## clean Ge(100)-p(2×2) surface with asymmetric dimers, surface Ge atom (bonded to 3 Ge, and to Cl of the adsorbate; 0.5 Å below the adsorbate-free surface's top heavy atom) beside reacted BCl3 (split into BCl2 (on Ge) and Cl (on Ge)), coverage 0.78 per nm²
PBEsol ΔSCF on r2SCAN+rVV10 geometries results
remark: its lab check passed, but had no case like this; a 3p hole stands in for the 3d one; other products may be lower
E_B(Ge 3d5/2) (adsorbate-free surface E_vac = 0, calibrated to one experimental line): 34.23 eV
XPS chemical shift of Ge 3d5/2 from the substrate component: 0.40 eV